crystal, symmetry, functional, result
TlAgNpSe₃, "Cmcm, No. 63", r²SCAN+rVV10, ΔE_hull 0.0 meV atom⁻¹; cohesive energy 4.10 eV/atom; crystallographic density D_x 8.20 g/cm³; SOC-corrected formation energy -0.976 eV/atom
Na₂MgThS₄, "P2/m, No. 10", r²SCAN, m*_h (17° off [101]) 0.77 m0; m*_h (14° off [10−1]) 2.1 m0; hole effective mass along [010] 7.1 m0
Y₃Mg₃CuAuGa, "P-6, No. 174", r²SCAN, second-order elastic constant C11 102 GPa; second-order elastic constant C12 40.4 GPa; second-order elastic constant C13 59.9 GPa; second-order elastic constant C33 88.0 GPa; second-order elastic constant C44 56.9 GPa
Cs2KAsO4, P21/m, r²SCAN shifted to the HSE06 gap, refractive index in the long-wavelength limit 1.65; high-frequency dielectric constant 2.71; optical constant n at 589 nm 1.67; birefringence in the long-wavelength limit 0.013; birefringence at 589 nm 0.014; Abbe number 51
SrLuSi₄N₇, "P6₃mc, No. 186", r²SCAN, ΔE_hull 0.0 meV atom⁻¹; cohesive energy 5.98 eV/atom; crystallographic density D_x 5.22 g/cm³
Na2LiGaAs2, Cmce, r²SCAN, ∂E_g/∂p 104 meV/GPa; theoretical band gap volume deformation potential -3.87 eV; theoretical dE_g^dir/d ln V -3.87 eV; K 37.1 GPa
Sr2Ni2Sn2N, C2/m, r²SCAN, second-order elastic constant C46 5.3 GPa
Tl₃La₂BiTe₆, "C2/m, No. 12", r²SCAN+rVV10, mean Bader effective charge Q_B of Tl 0.48 e; mean Bader effective charge Q_B of La 1.73 e; mean Bader effective charge Q_B of Bi 0.86 e; mean Bader effective charge Q_B of Te -0.96 e